DFT-PBEsol gives purple gold (AuAl<sub>2</sub>) (in the AuGa<sub>2</sub> lattice) a bulk modulus B of 94 GPa. DFT-PBE gives lanthanum lutetium oxide (LaLuO<sub>3</sub>) (No. 194) a bulk modulus B of 131 GPa.